[DFT (r2SCAN)] copper chromium disulfide (CuCrS2) [R3m]: total magnetic moment per atom = 0.00 Bohr magnetons per atom